Simulation summary

monoclinic HfO₂ (P2₁/c, no. 14), Ta(Hf)-Y(Hf) pair, charge +1, spin 1/2, about C1 symmetry, nucleus: Hf with 7 O at 2.03 to 2.29 Å, 2.14 Å from the atom with the most spin by r2SCAN on HSE06 geometries (remark: the isotropic part lacks core polarization) => A_iso(¹⁷⁷Hf) -16.6 MHz, dipolar ¹⁷⁷Hf hyperfine coupling constant T (A∥ = a_iso + 2T) -0.68 MHz
gaseous Ir(CO)2(NO), name: dicarbonyl(nitrosyl)iridium by binary-encounter-Bethe (BEB) theory on G0W0 levels//ωB97X-D3(BJ) (remark: not checked against measurements) => total electron-impact ionization cross section at 10 eV 0.332 Å², total electron-impact ionization cross section at 12 eV 1.41 Å², total electron-impact ionization cross section at 15 eV 2.91 Å², total electron-impact ionization cross section at 20 eV 5.67 Å², total electron-impact ionization cross section at 30 eV 10.3 Å², total electron-impact ionization cross section at 50 eV 14.4 Å²
loss of one H atom from adsorbed CH₃OH to the Mo(110) surface, leaving CH₃O* and H*, at a CH₂CHCHCH₂ precoverage of 1.8 per nm², 1.12 nm² cell by harmonic transition-state theory on optB88-vdW//rev-vdW-DF2 (remark: the same calculation in rev-vdW-DF2 missed its lab check on clean surfaces' barriers; the layer has a lower arrangement that the search missed) => log10(k_f/s⁻¹) at 200 °C 12.9, log10(k_f/s⁻¹) at 300 °C 12.9, log10(k_f/s⁻¹) at 400 °C 12.9, 300 °C reverse rate constant per site at unit coverages, log10(k/s⁻¹) -2.2
gas-phase ion-pair formation e⁻ + SnH3(NMe2) → SnH3⁻ + NMe2⁺ (rearranged) + e⁻ by B2GP-PLYP-D3(BJ)//ωB97X-D3(BJ) (remark: not checked against measurements) => 0 K thermochemical limit for the reaction 6.50 eV
B at the Σ5 (210)[001] symmetric tilt grain boundary in fcc Au, one solute atom per 0.76 nm² by GGA-PBEsol (remark: the same calculation in r2SCAN missed its lab check) => lowest segregation energy, referenced to an interstitial site in bulk Au (negative values favour segregation) -0.82 eV
extra Ni atom in OSG (SiCOH) in which one quarter of the bridges are CH₂, mean over cells' lowest sites by PBEsol on r2SCAN geometries (remark: not checked against measurements; the glass is a bond-switching model; inside a band) => ε(+2/+1) − E_v -0.12 eV
InAl7N8 (Cm), interstitial Au, an ordered alloy by DD-RSH-CAM (remark: a lower state may be missing; spin-orbit coupling matters here, and is left out; less sure for a partly filled d or f shell; this method missed its lab check) => ε(+1/-1) − E_v 4.68 eV, E_c − ε(+1/-1) 0.54 eV
tetragonal (P42/nmc) Hf0.75Zr0.25O2 with Si on 6.25% of the cation sites, stress-free, one quasi-random Hf23Zr7Si2O64 cell by GGA-PBEsol (remark: not checked against measurements; the tetragonal cell is distorted, and is tetragonal only on average) => shortest axis of the pseudocubic unit cell 5.032 angstrom, intermediate pseudocubic lattice constant 5.046 angstrom, largest of the three pseudocubic cell lengths 5.184 angstrom